{"compound": "V2CAs MAX phase", "system": "cell and coordinates from the r²SCAN meta-GGA", "method": "r2SCAN+SOC + Boltzmann transport with a constant mean free path", "remark": "not checked against measurements", "orbital contribution to the transverse MR ratio (3-axis avg., B·λ = 100 T·nm) [%]": 1.5, "orbital contribution to the transverse MR ratio (3-axis avg., B·λ = 1000 T·nm) [%]": 39, "longitudinal orbital MR ratio [ρ(B) − ρ(0)]/ρ(0) at Bℓ = 100 T nm, three-axis mean [%]": 0.34, "longitudinal orbital MR ratio [ρ(B) − ρ(0)]/ρ(0) at Bℓ = 1000 T nm, three-axis mean [%]": 8.9}
{"compound": "LuOs2Si2", "space_group": "#139", "system": "cell and coordinates from the r²SCAN meta-GGA", "method": "r2SCAN+SOC + Boltzmann transport with a constant mean free path", "remark": "not checked against measurements", "orbital contribution to the transverse MR ratio (3-axis avg., B·λ = 100 T·nm) [%]": 0.53, "orbital contribution to the transverse MR ratio (3-axis avg., B·λ = 1000 T·nm) [%]": 20, "longitudinal orbital MR ratio [ρ(B) − ρ(0)]/ρ(0) at Bℓ = 100 T nm, three-axis mean [%]": 0.19, "longitudinal orbital MR ratio [ρ(B) − ρ(0)]/ρ(0) at Bℓ = 1000 T nm, three-axis mean [%]": 8.1}
{"compound": "Hf2Pd", "space_group": "#139", "system": "cell and coordinates from the r²SCAN meta-GGA", "method": "r2SCAN + Boltzmann transport with a constant mean free path", "remark": "not checked against measurements", "orbital contribution to the transverse MR ratio (3-axis avg., B·λ = 100 T·nm) [%]": 0.56, "orbital contribution to the transverse MR ratio (3-axis avg., B·λ = 1000 T·nm) [%]": 21, "longitudinal orbital MR ratio [ρ(B) − ρ(0)]/ρ(0) at Bℓ = 100 T nm, three-axis mean [%]": 0.30, "longitudinal orbital MR ratio [ρ(B) − ρ(0)]/ρ(0) at Bℓ = 1000 T nm, three-axis mean [%]": 12}
{"compound": "Pt5GaP", "space_group": "#123", "system": "cell and coordinates from the r²SCAN meta-GGA", "method": "r2SCAN + Boltzmann transport with a constant mean free path", "remark": "not checked against measurements; the lattice has imaginary phonons at 295 K in one or more functionals", "orbital contribution to the transverse MR ratio (3-axis avg., B·λ = 100 T·nm) [%]": 1.3, "orbital contribution to the transverse MR ratio (3-axis avg., B·λ = 1000 T·nm) [%]": 45, "longitudinal orbital MR ratio [ρ(B) − ρ(0)]/ρ(0) at Bℓ = 100 T nm, three-axis mean [%]": 0.40, "longitudinal orbital MR ratio [ρ(B) − ρ(0)]/ρ(0) at Bℓ = 1000 T nm, three-axis mean [%]": 9.3}
{"compound": "γ-ZrH", "system": "cell and coordinates from the r²SCAN meta-GGA", "method": "PBEsol + Boltzmann transport with a constant mean free path", "remark": "not checked against measurements", "orbital contribution to the transverse MR ratio (3-axis avg., B·λ = 100 T·nm) [%]": 0.77, "orbital contribution to the transverse MR ratio (3-axis avg., B·λ = 1000 T·nm) [%]": 33, "longitudinal orbital MR ratio [ρ(B) − ρ(0)]/ρ(0) at Bℓ = 100 T nm, three-axis mean [%]": 0.14, "longitudinal orbital MR ratio [ρ(B) − ρ(0)]/ρ(0) at Bℓ = 1000 T nm, three-axis mean [%]": 5.3}
{"compound": "V8N", "space_group": "#136", "system": "cell and coordinates from the r²SCAN meta-GGA", "method": "HSE06 + Boltzmann transport with a constant mean free path", "remark": "not checked against measurements", "orbital contribution to the transverse MR ratio (3-axis avg., B·λ = 100 T·nm) [%]": 3.6, "orbital contribution to the transverse MR ratio (3-axis avg., B·λ = 1000 T·nm) [%]": 71, "longitudinal orbital MR ratio [ρ(B) − ρ(0)]/ρ(0) at Bℓ = 100 T nm, three-axis mean [%]": 1.4, "longitudinal orbital MR ratio [ρ(B) − ρ(0)]/ρ(0) at Bℓ = 1000 T nm, three-axis mean [%]": 23}
{"compound": "LuRhIn", "space_group": "#62", "system": "structure optimized with r2SCAN, axes chosen so that c > a > b", "method": "HSE06 + Boltzmann transport with a constant mean free path", "remark": "not checked against measurements", "orbital contribution to the transverse MR ratio (3-axis avg., B·λ = 100 T·nm) [%]": 1.9, "orbital contribution to the transverse MR ratio (3-axis avg., B·λ = 1000 T·nm) [%]": 46, "longitudinal orbital MR ratio [ρ(B) − ρ(0)]/ρ(0) at Bℓ = 100 T nm, three-axis mean [%]": 1.1, "longitudinal orbital MR ratio [ρ(B) − ρ(0)]/ρ(0) at Bℓ = 1000 T nm, three-axis mean [%]": 21}
{"compound": "B19 AuCd", "space_group": "#51", "system": "structure optimized with r2SCAN, axes chosen so that c > a > b", "method": "LAK + Boltzmann transport with a constant mean free path", "remark": "not checked against measurements", "orbital contribution to the transverse MR ratio (3-axis avg., B·λ = 100 T·nm) [%]": 1.4, "orbital contribution to the transverse MR ratio (3-axis avg., B·λ = 1000 T·nm) [%]": 31, "longitudinal orbital MR ratio [ρ(B) − ρ(0)]/ρ(0) at Bℓ = 100 T nm, three-axis mean [%]": 0.51, "longitudinal orbital MR ratio [ρ(B) − ρ(0)]/ρ(0) at Bℓ = 1000 T nm, three-axis mean [%]": 9.3}
{"compound": "BaTiSe3", "space_group": "#194", "system": "cell and coordinates from the r²SCAN meta-GGA", "method": "r2SCAN+SOC + Boltzmann transport with a constant mean free path", "remark": "not checked against measurements; without dispersion, so weakly bound layers or chains may lie too far apart", "orbital contribution to the transverse MR ratio (3-axis avg., B·λ = 100 T·nm) [%]": 3.0, "orbital contribution to the transverse MR ratio (3-axis avg., B·λ = 1000 T·nm) [%]": 72, "longitudinal orbital MR ratio [ρ(B) − ρ(0)]/ρ(0) at Bℓ = 100 T nm, three-axis mean [%]": 0.81, "longitudinal orbital MR ratio [ρ(B) − ρ(0)]/ρ(0) at Bℓ = 1000 T nm, three-axis mean [%]": 11}
{"compound": "Lu4B3C4", "space_group": "#2", "system": "r2SCAN-optimized geometry with lattice parameters a < b < c", "method": "LAK + Boltzmann transport with a constant mean free path", "remark": "not checked against measurements", "orbital contribution to the transverse MR ratio (3-axis avg., B·λ = 100 T·nm) [%]": 1.0, "orbital contribution to the transverse MR ratio (3-axis avg., B·λ = 1000 T·nm) [%]": 41, "longitudinal orbital MR ratio [ρ(B) − ρ(0)]/ρ(0) at Bℓ = 100 T nm, three-axis mean [%]": 0.56, "longitudinal orbital MR ratio [ρ(B) − ρ(0)]/ρ(0) at Bℓ = 1000 T nm, three-axis mean [%]": 18}
{"compound": "Ta2CrB2", "space_group": "#127", "system": "cell and coordinates from the r²SCAN meta-GGA", "method": "PBEsol + Boltzmann transport with a constant mean free path", "remark": "not checked against measurements", "orbital contribution to the transverse MR ratio (3-axis avg., B·λ = 100 T·nm) [%]": 2.7, "orbital contribution to the transverse MR ratio (3-axis avg., B·λ = 1000 T·nm) [%]": 79, "longitudinal orbital MR ratio [ρ(B) − ρ(0)]/ρ(0) at Bℓ = 100 T nm, three-axis mean [%]": 1.2, "longitudinal orbital MR ratio [ρ(B) − ρ(0)]/ρ(0) at Bℓ = 1000 T nm, three-axis mean [%]": 16}
{"compound": "LuAu2", "space_group": "I4/mmm", "system": "r2SCAN structure", "method": "HSE06 + Boltzmann transport with a constant mean free path", "remark": "not checked against measurements", "orbital contribution to the transverse MR ratio (3-axis avg., B·λ = 100 T·nm) [%]": 0.51, "orbital contribution to the transverse MR ratio (3-axis avg., B·λ = 1000 T·nm) [%]": 19, "longitudinal orbital MR ratio [ρ(B) − ρ(0)]/ρ(0) at Bℓ = 100 T nm, three-axis mean [%]": 0.24, "longitudinal orbital MR ratio [ρ(B) − ρ(0)]/ρ(0) at Bℓ = 1000 T nm, three-axis mean [%]": 10}
{"compound": "Ca3Ag2Al7", "space_group": "R-3m", "system": "r2SCAN structure", "method": "r2SCAN + Boltzmann transport with a constant mean free path", "remark": "not checked against measurements", "orbital contribution to the transverse MR ratio (3-axis avg., B·λ = 100 T·nm) [%]": 3.0, "orbital contribution to the transverse MR ratio (3-axis avg., B·λ = 1000 T·nm) [%]": 60, "longitudinal orbital MR ratio [ρ(B) − ρ(0)]/ρ(0) at Bℓ = 100 T nm, three-axis mean [%]": 1.2, "longitudinal orbital MR ratio [ρ(B) − ρ(0)]/ρ(0) at Bℓ = 1000 T nm, three-axis mean [%]": 19}
{"compound": "delta-TaN", "system": "cell and coordinates from the r²SCAN meta-GGA", "method": "HSE06 + Boltzmann transport with a constant mean free path", "remark": "not checked against measurements; the lattice has imaginary phonons at 295 K in one or more functionals", "orbital contribution to the transverse MR ratio (3-axis avg., B·λ = 100 T·nm) [%]": 1.6, "orbital contribution to the transverse MR ratio (3-axis avg., B·λ = 1000 T·nm) [%]": 26, "longitudinal orbital MR ratio [ρ(B) − ρ(0)]/ρ(0) at Bℓ = 100 T nm, three-axis mean [%]": 0.34, "longitudinal orbital MR ratio [ρ(B) − ρ(0)]/ρ(0) at Bℓ = 1000 T nm, three-axis mean [%]": 6.2}
{"compound": "Y5Pd2In4", "space_group": "Pbam", "system": "r2SCAN structure, axes c < a < b", "method": "HSE06 + Boltzmann transport with a constant mean free path", "remark": "not checked against measurements", "orbital contribution to the transverse MR ratio (3-axis avg., B·λ = 100 T·nm) [%]": 3.5, "orbital contribution to the transverse MR ratio (3-axis avg., B·λ = 1000 T·nm) [%]": 72, "longitudinal orbital MR ratio [ρ(B) − ρ(0)]/ρ(0) at Bℓ = 100 T nm, three-axis mean [%]": 1.4, "longitudinal orbital MR ratio [ρ(B) − ρ(0)]/ρ(0) at Bℓ = 1000 T nm, three-axis mean [%]": 19}
{"compound": "ZrNi2Si2", "space_group": "#139", "system": "cell and coordinates from the r²SCAN meta-GGA", "method": "r2SCAN + Boltzmann transport with a constant mean free path", "remark": "not checked against measurements", "orbital contribution to the transverse MR ratio (3-axis avg., B·λ = 100 T·nm) [%]": 0.72, "orbital contribution to the transverse MR ratio (3-axis avg., B·λ = 1000 T·nm) [%]": 24, "longitudinal orbital MR ratio [ρ(B) − ρ(0)]/ρ(0) at Bℓ = 100 T nm, three-axis mean [%]": 0.36, "longitudinal orbital MR ratio [ρ(B) − ρ(0)]/ρ(0) at Bℓ = 1000 T nm, three-axis mean [%]": 16}
{"compound": "LiPt7", "space_group": "Fm-3m", "system": "r2SCAN structure", "method": "HSE06 + Boltzmann transport with a constant mean free path", "remark": "not checked against measurements", "orbital contribution to the transverse MR ratio (3-axis avg., B·λ = 100 T·nm) [%]": 4.1, "orbital contribution to the transverse MR ratio (3-axis avg., B·λ = 1000 T·nm) [%]": 67, "longitudinal orbital MR ratio [ρ(B) − ρ(0)]/ρ(0) at Bℓ = 100 T nm, three-axis mean [%]": 3.0, "longitudinal orbital MR ratio [ρ(B) − ρ(0)]/ρ(0) at Bℓ = 1000 T nm, three-axis mean [%]": 45}
{"compound": "B2 HfRu", "system": "cell and coordinates from the r²SCAN meta-GGA", "method": "r2SCAN + Boltzmann transport with a constant mean free path", "remark": "not checked against measurements", "orbital contribution to the transverse MR ratio (3-axis avg., B·λ = 100 T·nm) [%]": 1.1, "orbital contribution to the transverse MR ratio (3-axis avg., B·λ = 1000 T·nm) [%]": 44, "longitudinal orbital MR ratio [ρ(B) − ρ(0)]/ρ(0) at Bℓ = 100 T nm, three-axis mean [%]": 0.061, "longitudinal orbital MR ratio [ρ(B) − ρ(0)]/ρ(0) at Bℓ = 1000 T nm, three-axis mean [%]": 0.99}
{"compound": "ordered Na0.5Li2.5Sn2", "space_group": "#160", "system": "cell and coordinates from the r²SCAN meta-GGA", "method": "r2SCAN + Boltzmann transport with a constant mean free path", "remark": "not checked against measurements", "orbital contribution to the transverse MR ratio (3-axis avg., B·λ = 100 T·nm) [%]": 2.4, "orbital contribution to the transverse MR ratio (3-axis avg., B·λ = 1000 T·nm) [%]": 56, "longitudinal orbital MR ratio [ρ(B) − ρ(0)]/ρ(0) at Bℓ = 100 T nm, three-axis mean [%]": 1.3, "longitudinal orbital MR ratio [ρ(B) − ρ(0)]/ρ(0) at Bℓ = 1000 T nm, three-axis mean [%]": 23}
{"compound": "Hg2AsF6", "space_group": "#12", "system": "geometry optimized at the r²SCAN level, axis convention a < c < b", "method": "HSE06 + Boltzmann transport with a constant mean free path", "remark": "not checked against measurements; without dispersion, so weakly bound layers or chains may lie too far apart", "orbital contribution to the transverse MR ratio (3-axis avg., B·λ = 100 T·nm) [%]": 0.22, "orbital contribution to the transverse MR ratio (3-axis avg., B·λ = 1000 T·nm) [%]": 22, "longitudinal orbital MR ratio [ρ(B) − ρ(0)]/ρ(0) at Bℓ = 100 T nm, three-axis mean [%]": 0.006, "longitudinal orbital MR ratio [ρ(B) − ρ(0)]/ρ(0) at Bℓ = 1000 T nm, three-axis mean [%]": 0.38}
{"compound": "La2Ir3Ge5", "space_group": "Ibam", "system": "r2SCAN structure, axes c < a < b", "method": "PBEsol + Boltzmann transport with a constant mean free path", "remark": "not checked against measurements", "orbital contribution to the transverse MR ratio (3-axis avg., B·λ = 100 T·nm) [%]": 6.2, "orbital contribution to the transverse MR ratio (3-axis avg., B·λ = 1000 T·nm) [%]": 110, "longitudinal orbital MR ratio [ρ(B) − ρ(0)]/ρ(0) at Bℓ = 100 T nm, three-axis mean [%]": 2.6, "longitudinal orbital MR ratio [ρ(B) − ρ(0)]/ρ(0) at Bℓ = 1000 T nm, three-axis mean [%]": 32}
{"compound": "Hf5Sn3", "space_group": "P63/mcm", "system": "r2SCAN structure", "method": "HSE06 + Boltzmann transport with a constant mean free path", "remark": "not checked against measurements", "orbital contribution to the transverse MR ratio (3-axis avg., B·λ = 100 T·nm) [%]": 2.1, "orbital contribution to the transverse MR ratio (3-axis avg., B·λ = 1000 T·nm) [%]": 44, "longitudinal orbital MR ratio [ρ(B) − ρ(0)]/ρ(0) at Bℓ = 100 T nm, three-axis mean [%]": 0.81, "longitudinal orbital MR ratio [ρ(B) − ρ(0)]/ρ(0) at Bℓ = 1000 T nm, three-axis mean [%]": 14}
{"compound": "Li3Pb", "space_group": "#225", "system": "cell and coordinates from the r²SCAN meta-GGA", "method": "LAK + Boltzmann transport with a constant mean free path", "remark": "not checked against measurements", "orbital contribution to the transverse MR ratio (3-axis avg., B·λ = 100 T·nm) [%]": 0.63, "orbital contribution to the transverse MR ratio (3-axis avg., B·λ = 1000 T·nm) [%]": 23, "longitudinal orbital MR ratio [ρ(B) − ρ(0)]/ρ(0) at Bℓ = 100 T nm, three-axis mean [%]": 0.55, "longitudinal orbital MR ratio [ρ(B) − ρ(0)]/ρ(0) at Bℓ = 1000 T nm, three-axis mean [%]": 18}
{"compound": "CaCu5-type SrCu5", "system": "cell and coordinates from the r²SCAN meta-GGA", "method": "PBEsol + Boltzmann transport with a constant mean free path", "remark": "not checked against measurements", "orbital contribution to the transverse MR ratio (3-axis avg., B·λ = 100 T·nm) [%]": 2.7, "orbital contribution to the transverse MR ratio (3-axis avg., B·λ = 1000 T·nm) [%]": 55, "longitudinal orbital MR ratio [ρ(B) − ρ(0)]/ρ(0) at Bℓ = 100 T nm, three-axis mean [%]": 1.3, "longitudinal orbital MR ratio [ρ(B) − ρ(0)]/ρ(0) at Bℓ = 1000 T nm, three-axis mean [%]": 22}